DFT results

- m-HfO2, substitutional Sn on the Hf site neighboring substitutional Ta on the Hf site, charge 0, spin 1/2, about C1 symmetry, nucleus: O with 2 Hf at 2.02 to 2.10 Å and 1 Sn at 2.08 Å, 2.08 Å from the atom with the most spin: PBEsol on HSE06 geometries (remark: this charge is never the stable one) isotropic hyperfine parameter a for ¹⁷O -56.9 MHz, anisotropic part b of the ¹⁷O hyperfine interaction (A∥ = a_iso + 2b) -8.62 MHz, ¹⁷O quadrupolar coupling constant CQ -2.95 MHz, Voronoi spin population of the atom 0.060 electrons
- non-crystalline In–Ga–Zn oxide with [In]:[Ga]:[Zn] = 1:2:1, O atom (bonded to 3 Ga; 2.61 Å from the defect) at interstitial H (charge -1; as a hydroxyl; nearest metals In at 2.7 Å, In at 2.9 Å, Ga at 3.1 Å, Ga at 3.2 Å and In at 3.2 Å): r2SCAN (remark: not checked against measurements; a learned potential made the glass; metals trap two of the electrons, and in HSE06 such forms are almost never as stable as charge +1; includes a lasting rearrangement of the glass; without the cell's charged background, about 0.2 eV higher per unit of positive charge; with the core hole its sign may differ) initial-state chemical shift of the O 1s binding energy from its mean in the defect-free film -0.08 eV, initial-state O 1s core-level binding energy shift relative to the same atom in the defect-free structure 0.14 eV
- hydroxylated (101) surface of α-cristobalite SiO2, 4.9 OH nm⁻², all single silanols, reaction O-SiH2Me* + O3 → O-SiH2(OOOMe)* (oxidant's insertion; following O-H* + SiH3Me → O-SiH2Me* + H2; the grafted Si is bonded to one O of the surface), 1.63 nm² supercell: r2SCAN+rVV10 transition-state Bader charge of the reacting Si atom 2.98 e, transition-state Bader charge of the reacting C atom -0.41 e
- structurally amorphous Mo30Si45C25, melt-quench model: PBEsol (remark: some light atoms bonded to each other; a learned potential made the glass) C-to-closest-C separation (typ.) 1.87 Å, typical interatomic distance from carbon to the closest molybdenum 2.13 Å, typical interatomic distance from carbon to the closest silicon 1.92 Å, Mo-to-closest-Mo separation (typ.) 2.87 Å, typical interatomic distance from molybdenum to the closest silicon 2.48 Å, Si-to-closest-Si separation (typ.) 2.45 Å
- zinc-blende GaP, Zn_i diffusion, path: the lowest for long-range travel, charge +2: PBEsol (remark: not checked against measurements) lowest principal component of the activation elastic dipole tensor, transition state minus the orientation average of the ground state (positive if the crystal expands) -1.4 eV, intermediate principal value of the saddle-point elastic dipole tensor relative to the orientation-averaged ground state (positive = expansive) 1.0 eV, largest eigenvalue of ΔPij = Pij(saddle) − ⟨Pij(ground state)⟩ averaged over orientations (positive for lattice expansion) 1.0 eV
- amorphous oxide of In and Zn in the atomic ratio 2:1, O atom (bonded to 4 In; 2.58 Å from the defect) at an O vacancy holding two H (charge 0; as two H on metals; the missing O was bonded to 4 In; nearest metals In at 1.9 Å, In at 2.1 Å, In at 2.4 Å, In at 2.6 Å and In at 3.4 Å): r2SCAN (remark: such values missed their lab check; a learned potential made the glass) ¹⁷O quadrupole coupling C_Q (eQV_zz/h) 1.81 MHz, electric field gradient asymmetry parameter 0.44
- OH-terminated monoclinic ZrO2(001) (7.5 bridging OH nm⁻²), band of the rock of CH3 bonded to Si (the highest in wavenumber of 3 such; 3 modes per cell) at the reacting site after the step O-H* + SiMe3(NMe2) → O-SiMe3* + HNMe2, 1.1 nm² surface cell: r2SCAN+rVV10 (remark: such values missed their lab check in r2SCAN+rVV10; the product may have lower forms) intensity-weighted band centre (harmonic) 853 cm^-1, harmonic frequency with H replaced by D 729 cm^-1
- reaction Cu(hfac)(cod)* → Cu(cyclo[CCH2CH2CHCHCH2CH2CH])(hfac)* + H* on Al-terminated θ-CuAl2(001) precovered with 1.6 hfac per nm², 1.83 nm² cell, cod: 1,5-cyclooctadiene, hfac: hexafluoroacetylacetonate: optB88-vdW//rev-vdW-DF2 (remark: the same calculation in rev-vdW-DF2 missed its lab check on clean surfaces' barriers; the barrier may be far too high, as the path may not begin at the reactant's lowest pose; the surface itself rearranges; the layer rearranges into a higher form than its reference, and a lower one may exist) transition-state energy referenced to the vapour-phase reactant -1.44 eV
- clean InP(110) surface, reaction As(CH3)3(g) → As(CH3)2* + CH3* (dissociative adsorption; As(CH3)2 goes to the P atom and CH3 to the In atom) at two bonded surface atoms (bare In and bare P), cell area 1.47 nm²: HSE06-D3(BJ)//r2SCAN+rVV10 (remark: not checked against measurements) reactant Ead (negative for exothermic adsorption) -1.38 eV, product energy relative to the isolated reactants -1.30 eV
- Br impurity at the Σ5 (310)[001] symmetric tilt grain boundary in face-centered cubic Cu, one segregated atom for every 0.81 nm² of boundary: r2SCAN (remark: this method missed its lab check) ΔE_seg for the most stable segregation site, bulk Cu substitutional reference (negative = attractive) -1.24 eV
- lone Bi ad-atom on Os(0001): transition-state theory on PBEsol with r2SCAN+rVV10's prefactor (remark: the same calculation in r2SCAN+rVV10 missed its lab check on barriers) surface-diffusion hop rate per path, lowest-barrier direction, 25 °C 4.1e+09 s⁻¹, surface-diffusion hop rate per path, lowest-barrier direction, 100 °C 1.3e+10 s⁻¹, surface-diffusion hop rate per path, lowest-barrier direction, 250 °C 4.7e+10 s⁻¹
- Ni2Si in Pnma, interstitial Ar, another low site, Ar takes a site of Si and pushes that atom out, Ar next to 10 Ni and 1 Si, host Si/Ni displaced off the lattice sites, 0.21 Å from the nearest ideal Si site: r2SCAN (remark: rough, from a coarse k-mesh) defect relaxation volume 28.8 Å^3
- rock-salt PbSe in Fm-3m, No. 225, interstitial Ru: HSE06 minimum Ru–Se interatomic distance in charge state +3 2.49 Å, minimum Ru–Se interatomic distance in charge state +2 2.52 Å, minimum Ru–Se interatomic distance in charge state +1 2.57 Å, minimum Ru–Se interatomic distance in charge state 0 2.46 Å
- amorphous oxide of In and Zn in the atomic ratio 1:5, O atom (bonded to 4 Zn; 3.97 Å from the defect) at interstitial H (charge +1; as a hydroxyl; nearest metals Zn at 2.3 Å, Zn at 2.4 Å, Zn at 2.5 Å, Zn at 2.5 Å and Zn at 2.8 Å): HSE06 on r2SCAN geometries (remark: such values missed their lab check; a learned potential made the glass) ¹⁷O quadrupole coupling C_Q (eQV_zz/h) -3.06 MHz
- hydroxyl-terminated α-Al2O3(0001) at a bridging OH coverage of 15.3 nm⁻², Fe atom (in C4FeO4; bonded to 4 C, and to O of the surface) of the adsorbed product of the step Fe(CO)5 → Fe(CO)4* + CO, areal coverage of 0.73 per square nanometer: r2SCAN on r2SCAN+rVV10 geometries (remark: the product may have lower forms; less sure, as electrons probably drifted into a level that the hole pulls down) Bader charge on Fe in the core-hole state, including the charge of the hole 0.77 e, Bader electrons gained by the adsorbate upon core-hole creation (overestimates the charge transfer) 0.17
- adsorbed Ni monomer at a type-B step (triangular microfacet) on Zr(0001): transition-state theory on r2SCAN+rVV10 with PBEsol's prefactor (remark: this method missed its lab check on barriers; the adatom is metastable, as it's lower once it enters or rearranges the surface; the slab's magnetism may be an artefact; the prefactor is assumed, and may be tenfold off) interlayer mass-transport rate per path, exchange mechanism, downward, at 25 °C 2.4e+07 s⁻¹, interlayer mass-transport rate per path, exchange mechanism, downward, at 100 °C 2.6e+08 s⁻¹, interlayer mass-transport rate per path, exchange mechanism, downward, at 250 °C 4e+09 s⁻¹, interlayer mass-transport rate per path, exchange mechanism, downward, at 400 °C 1.8e+10 s⁻¹